DFT (r2SCAN) predicts that Ti5Cr (Cmmm) (remark: without LO-TO splitting) has a highest zone-center phonon of 281 cm-1.